Simulation summary

Formula  Space group  System  Method  Remark  Oxygen-17 hyperfine interaction tensor eigenvalue closest to zero [MHz]  ¹⁷O principal hyperfine coupling constant (middle by magnitude) [MHz]  Principal component of A(¹⁷O) with the largest absolute value [MHz]  Core spin-polarisation contribution to A_iso(¹⁷O) [MHz]
o-hafnium oxide  Pca2₁  pair made of substitutional N on the O site and substitutional N on the O site, charge +1, spin 1/2, on the O site with 3 Hf at a mean 2.10 Å and the O site with 3 Hf at a mean 2.10 Å, about C1 symmetry, nucleus: O with 4 Hf at 2.14 to 2.25 Å, 3.0 Å from the atom with the most spin  HSE06  the electron may be partly the host's own  -2.86  -2.87  -6.60  0.78